Simulation summary

compound, theory, remark, log10 of the tunnelling current at breakdown [A/cm²]
"10 µm of 3C-BN, doped to 2e15 cm⁻³", Quantum ESPRESSO (PBE), an upper limit, -20
3.7e15 cm⁻³ doped 4H-BAs of thickness 20 µm, Band-to-band tunnelling model with HSE06 gap and PBE momentum matrix elements, an upper limit, -20
AlAs with a thickness of 0.7 µm and a doping concentration of 1 × 10¹⁵ cm⁻³, VASP (mBJ), an upper limit, -20
layer of Al4AsSb3 1.4 micrometers thick with 2.2 × 10¹⁶ dopants per cubic centimeter, VASP (mBJ), an upper limit, -20
Ga4AsP3 with a thickness of 0.5 µm and a doping concentration of 1 × 10¹⁵ cm⁻³, "band-to-band tunnelling in the simulated diode, from HSE06-matched PBE bands", an upper limit, -20
Al3InP4 with a thickness of 0.65 µm and a doping concentration of 1 × 10¹⁵ cm⁻³, "band-to-band tunnelling in the simulated diode, from HSE06-matched PBE bands", an upper limit, -20
"1.4 µm of Al3InAs4, doped to 3e16 cm⁻³", VASP (mBJ), an upper limit, -20
GaAs with a thickness of 0.8 µm and a doping concentration of 1 × 10¹⁵ cm⁻³, VASP (mBJ), an upper limit, -20